Simulation summary

| compound | space group | system | method | result |
|---|---|---|---|---|
| Cr3MoO12 | P4, no. 75 | - | DFT-PBE | energy of formation -1.59 eV/atom |
| CGeSi2 | R3m, no. 160 | (0001) plane strained biaxially by +1% | DFT-PBE | density of states within about 0.2 eV of the Fermi level 0.192 states/eV per atom; mean in-plane stress, positive in tension 1.548 GPa |
| AgH2NaO2 | Pma2, no. 28 | - | DFT-PBE | calculated smallest direct gap 1.436 eV |
| AlGa2P3 | P3m1, no. 156 | -2.4% strain applied along the [1-100] axis | GW (G0W0 from PBE) | calculated band gap 1.88 eV |